Computed values

formula  system  method  remark  result
amorphous ternary oxide containing indium and gallium in a mole ratio of 3 to 1  In atom (bonded to 6 O at 2.11 to 2.34 Å), defect-free, melt-quenched sample 8  r²SCAN with semicore states  such values missed their lab check, which had only other elements; a learned potential made the glass  C_Q (e²qQ/h) of ¹¹⁵In 207 MHz
amorphous ternary oxide containing indium and zinc in a mole ratio of 5 to 1  In atom (bonded to 6 O; 2.57 Å from the defect) at interstitial H (charge -1; as a hydroxyl; nearest metals Zn at 2.2 Å, In at 2.3 Å, In at 2.6 Å, In at 2.8 Å and In at 3.4 Å)  DFT (r2SCAN)  such values missed their lab check, which had only other elements; a learned potential made the glass; it may ionize in a larger cell; metals trap two of the electrons, and in HSE06 such forms are almost never as stable as charge +1  C_Q (e²qQ/h) of ¹¹⁵In 235 MHz; ηQ 0.41
amorphous In2O3  In atom (bonded to 6 O at 2.09 to 2.34 Å), defect-free, melt-quenched sample 7  r²SCAN with semicore states  such values missed their lab check, which had only other elements; a learned potential made the glass  C_Q (e²qQ/h) of ¹¹⁵In -285 MHz
amorphous In-Ga-Zn-O (In:Ga:Zn = 3:2:1)  In atom (bonded to 6 O; 2.94 Å from the defect) at interstitial H (charge -1; as H on metal; nearest metals Ga at 1.7 Å, Zn at 1.7 Å, Ga at 2.4 Å, In at 2.9 Å and In at 2.9 Å)  DFT (r2SCAN)  such values missed their lab check, which had only other elements; a learned potential made the glass; usually not the lowest form at this charge  C_Q (e²qQ/h) of ¹¹⁵In 189 MHz; ηQ 0.13
amorphous In-Ga-Zn-O (In:Ga:Zn = 4:1:1)  In atom (bonded to 4 O; 3.61 Å from the defect) at an O vacancy with one H 2.5 Å away (charge -1; as H on metal; the missing O was bonded to 4 In; the metals nearest to the vacant site are In at 1.9 Å, In at 2.0 Å, In at 2.0 Å, In at 2.4 Å and In at 3.7 Å)  HSE06 on r²SCAN geometries  such values missed their lab check, which had only other elements; a learned potential made the glass; the structure isn't a minimum in HSE06; it may ionize in a larger cell; metals trap two of the electrons, and in HSE06 such forms are almost never as stable as charge +1; includes a lasting rearrangement of the glass  C_Q (e²qQ/h) of ¹¹⁵In -277 MHz
amorphous ternary oxide containing indium and zinc in a mole ratio of 2 to 1  In atom (bonded to 6 O; 3.75 Å from the defect) at an O vacancy holding one H (charge -1; as H on metal; the missing O was bonded to 3 In; nearest metals In at 1.7 Å, In at 2.3 Å, In at 2.5 Å, In at 3.0 Å and In at 3.0 Å)  LAK on r²SCAN geometries  such values missed their lab check, which had only other elements; a learned potential made the glass; the structure isn't a minimum in HSE06; it may ionize in a larger cell; metals trap two of the electrons, and in HSE06 such forms are almost never as stable as charge +1  C_Q (e²qQ/h) of ¹¹⁵In 144 MHz
amorphous In-Ga-Zn-O (In:Ga:Zn = 5:1:6)  In atom (bonded to 5 O; 3.72 Å from the defect) at an O vacancy holding one H (charge +1; as H on metal; the missing O was bonded to 3 In and 1 Ga; nearest metals Ga at 1.7 Å, In at 2.4 Å, In at 2.4 Å, In at 2.8 Å and Zn at 3.5 Å)  HSE06 on r²SCAN geometries  such values missed their lab check, which had only other elements; a learned potential made the glass  C_Q (e²qQ/h) of ¹¹⁵In -165 MHz
amorphous In-Ga-Zn oxide (In:Ga:Zn = 3:1:1)  In atom (bonded to 5 O; 3.15 Å from the defect) at interstitial H (charge -1; as a hydroxyl; nearest metals Zn at 2.5 Å, Ga at 2.7 Å, In at 2.7 Å, Zn at 2.7 Å and In at 2.9 Å)  HSE06 on r²SCAN geometries  such values missed their lab check, which had only other elements; a learned potential made the glass; it may ionize in a larger cell; metals trap two of the electrons, and in HSE06 such forms are almost never as stable as charge +1  C_Q (e²qQ/h) of ¹¹⁵In 286 MHz